DFT results

β-phase Si$_3$N$_4$(0001) covered by 6.0 OH and 6.0 NH per nm², MoOF4 adsorbed, 1.50 nm² cell / transition-state theory on optB88-vdW//r²SCAN+rVV10 (remark: not checked against measurements; includes a surface proton's move; the slab has a lower form) / Arrhenius E$_a$ for molecular desorption at 250 °C: 1.06 eV / log10 k$_{des}$ (k$_{des}$ in s⁻¹) for desorption of the intact molecule at 150 °C: 4.4 / log10 k$_{des}$ (k$_{des}$ in s⁻¹) for desorption of the intact molecule at 250 °C: 6.9 / log10 k$_{des}$ (k$_{des}$ in s⁻¹) for desorption of the intact molecule at 350 °C: 8.5 / log10 k$_{des}$ (k$_{des}$ in s⁻¹) for desorption of the intact molecule at 450 °C: 9.7
amorphous SiO2 with 4.1 OH per nm², (cyclopentadienyl)tris(dimethylamido)hafnium adsorbed on a full inhibitor layer of HCOOH (bound by HCOOH + OH* → CHO2* + H2O; 4.1 per nm²), less one molecule per cell,, 1.45 nm² cell / transition-state theory on HSE06-D3(BJ)//r²SCAN+rVV10 (remark: not checked against measurements; one patch of a glass that a learned potential made; the slab has a lower form; with estimated vibrations) / Arrhenius E$_a$ for molecular desorption at 250 °C: 0.92 eV / log10 k$_{des}$ (k$_{des}$ in s⁻¹) for desorption of the intact molecule at 150 °C: 8.1 / log10 k$_{des}$ (k$_{des}$ in s⁻¹) for desorption of the intact molecule at 250 °C: 10.2 / log10 k$_{des}$ (k$_{des}$ in s⁻¹) for desorption of the intact molecule at 350 °C: 11.6
bare Mo(110) surface, Mo(CO)6 adsorbed on a full inhibitor layer of HCOOH (bound by HCOOH → CHO2* + ½ H2; 7.2 per nm²), less one molecule per cell,, 1.54 nm² cell / transition-state theory on rev-vdW-DF2//r²SCAN+rVV10 (remark: not checked against measurements; with estimated vibrations) / Arrhenius E$_a$ for molecular desorption at 250 °C: 0.69 eV / log10 k$_{des}$ (k$_{des}$ in s⁻¹) for desorption of the intact molecule at 150 °C: 10.8 / log10 k$_{des}$ (k$_{des}$ in s⁻¹) for desorption of the intact molecule at 250 °C: 12.4
amorphous HfO$_2$ surface bearing 6.7 OH groups per nm², 1,2,4-triazole adsorbed, 1.19 nm² cell / transition-state theory on optB88-vdW//r²SCAN+rVV10 (remark: not checked against measurements; one patch of a glass that a learned potential made) / Arrhenius E$_a$ for molecular desorption at 250 °C: 1.38 eV / log10 k$_{des}$ (k$_{des}$ in s⁻¹) for desorption of the intact molecule at 150 °C: 0.9 / log10 k$_{des}$ (k$_{des}$ in s⁻¹) for desorption of the intact molecule at 250 °C: 4.1 / log10 k$_{des}$ (k$_{des}$ in s⁻¹) for desorption of the intact molecule at 350 °C: 6.2 / log10 k$_{des}$ (k$_{des}$ in s⁻¹) for desorption of the intact molecule at 450 °C: 7.7
bare W(110) surface, MoCl5 adsorbed on a full inhibitor layer of trichloro(propyl)silane (bound by Si(nPr)Cl3 → SiC3H7* + 3 Cl*; 1.3 per nm²), 1.48 nm² cell / transition-state theory on rev-vdW-DF2//r²SCAN+rVV10 (remark: not checked against measurements; the inhibitors move aside, over an unknown barrier; with estimated vibrations) / Arrhenius E$_a$ for molecular desorption at 400 °C: 2.79 eV / log10 k$_{des}$ (k$_{des}$ in s⁻¹) for desorption of the intact molecule at 250 °C: -8.2 / log10 k$_{des}$ (k$_{des}$ in s⁻¹) for desorption of the intact molecule at 400 °C: -2.2 / log10 k$_{des}$ (k$_{des}$ in s⁻¹) for desorption of the intact molecule at 550 °C: 1.6
amorphous Al$_2$O$_3$ surface bearing 7.2 OH groups per nm², bis(cyclopentadienyl)dihydridomolybdenum adsorbed on a full inhibitor layer of bis(dimethylamino)dimethylsilane (bound by SiMe2(NMe2)2 + H* → SiC4H12N* + C2H7N; 1.8 per nm²), less one molecule per cell,, 1.11 nm² cell / transition-state theory on optB88-vdW//r²SCAN+rVV10 (remark: not checked against measurements; one patch of a glass that a learned potential made; the slab has a lower form; with estimated vibrations) / Arrhenius E$_a$ for molecular desorption at 250 °C: 1.18 eV / log10 k$_{des}$ (k$_{des}$ in s⁻¹) for desorption of the intact molecule at 150 °C: 3.0 / log10 k$_{des}$ (k$_{des}$ in s⁻¹) for desorption of the intact molecule at 250 °C: 5.7 / log10 k$_{des}$ (k$_{des}$ in s⁻¹) for desorption of the intact molecule at 350 °C: 7.5
bare TiN(100) slab, bis(tert-butylimido)bis(dimethylamido)molybdenum adsorbed on a full inhibitor layer of 3-hexyne (bound by hexyne → C6H9* + ½ H2; 2.8 per nm²), less one molecule per cell,, 1.78 nm² cell / transition-state theory on optB88-vdW//r²SCAN+rVV10 (remark: not checked against measurements; with estimated vibrations) / Arrhenius E$_a$ for molecular desorption at 250 °C: 1.20 eV / log10 k$_{des}$ (k$_{des}$ in s⁻¹) for desorption of the intact molecule at 150 °C: 5.3 / log10 k$_{des}$ (k$_{des}$ in s⁻¹) for desorption of the intact molecule at 250 °C: 8.1 / log10 k$_{des}$ (k$_{des}$ in s⁻¹) for desorption of the intact molecule at 350 °C: 10.0
bare Cu(111) surface, MoO2Cl2 adsorbed on a full inhibitor layer of ethanol (bound by EtOH → C2H5O* + ½ H2; 4.7 per nm²), less one molecule per cell,, 1.48 nm² cell / transition-state theory on optB88-vdW//r²SCAN+rVV10 (remark: not checked against measurements; a better pose may have been missed; the inhibitors move aside, over an unknown barrier; with estimated vibrations) / Arrhenius E$_a$ for molecular desorption at 400 °C: 1.33 eV / log10 k$_{des}$ (k$_{des}$ in s⁻¹) for desorption of the intact molecule at 250 °C: 4.6 / log10 k$_{des}$ (k$_{des}$ in s⁻¹) for desorption of the intact molecule at 400 °C: 7.5 / log10 k$_{des}$ (k$_{des}$ in s⁻¹) for desorption of the intact molecule at 550 °C: 9.3
bare Ru(0001), (1-ethyl-1,4-cyclohexadiene)(ethylbenzene)ruthenium adsorbed on a full inhibitor layer of aniline (bound by aniline → C6H6N* + ½ H2; 1.9 per nm²), 1.57 nm² cell / transition-state theory on rev-vdW-DF2//r²SCAN+rVV10 (remark: not checked against measurements; with estimated vibrations) / Arrhenius E$_a$ for molecular desorption at 250 °C: 0.83 eV / log10 k$_{des}$ (k$_{des}$ in s⁻¹) for desorption of the intact molecule at 150 °C: 9.2 / log10 k$_{des}$ (k$_{des}$ in s⁻¹) for desorption of the intact molecule at 250 °C: 11.1 / log10 k$_{des}$ (k$_{des}$ in s⁻¹) for desorption of the intact molecule at 350 °C: 12.4
Cu$_2$O(100) with 5.6 bridging OH/nm² (model of native copper oxide), (ethylcyclopentadienyl)(pyrrolyl)ruthenium adsorbed, 1.43 nm² cell / transition-state theory on HSE06-D3(BJ)//r²SCAN+rVV10 (remark: not checked against measurements) / Arrhenius E$_a$ for molecular desorption at 250 °C: 1.18 eV / log10 k$_{des}$ (k$_{des}$ in s⁻¹) for desorption of the intact molecule at 150 °C: 4.0 / log10 k$_{des}$ (k$_{des}$ in s⁻¹) for desorption of the intact molecule at 250 °C: 6.7 / log10 k$_{des}$ (k$_{des}$ in s⁻¹) for desorption of the intact molecule at 350 °C: 8.5 / log10 k$_{des}$ (k$_{des}$ in s⁻¹) for desorption of the intact molecule at 450 °C: 9.7
bare Co(0001), dicarbonyl(methylcyclopentadienyl)(nitrosyl)molybdenum adsorbed, 0.84 nm² cell / transition-state theory on rev-vdW-DF2//r²SCAN+rVV10 (remark: this method missed its lab check on desorption) / Arrhenius E$_a$ for molecular desorption at 250 °C: 3.06 eV / log10 k$_{des}$ (k$_{des}$ in s⁻¹) for desorption of the intact molecule at 150 °C: -16.0 / log10 k$_{des}$ (k$_{des}$ in s⁻¹) for desorption of the intact molecule at 250 °C: -9.0 / log10 k$_{des}$ (k$_{des}$ in s⁻¹) for desorption of the intact molecule at 350 °C: -4.3 / log10 k$_{des}$ (k$_{des}$ in s⁻¹) for desorption of the intact molecule at 450 °C: -0.9
AlN(0001), with NH2 on three in four of the top Al atoms and NH3 on the rest, Mo(C6H6)2 adsorbed, 1.00 nm² cell / transition-state theory on optB88-vdW//r²SCAN+rVV10 (remark: not checked against measurements; a structure isn't fully relaxed; the polar slab has an unscreened field) / Arrhenius E$_a$ for molecular desorption at 250 °C: 0.59 eV / log10 k$_{des}$ (k$_{des}$ in s⁻¹) for desorption of the intact molecule at 150 °C: 9.0 / log10 k$_{des}$ (k$_{des}$ in s⁻¹) for desorption of the intact molecule at 250 °C: 10.4 / log10 k$_{des}$ (k$_{des}$ in s⁻¹) for desorption of the intact molecule at 350 °C: 11.3 / log10 k$_{des}$ (k$_{des}$ in s⁻¹) for desorption of the intact molecule at 450 °C: 11.9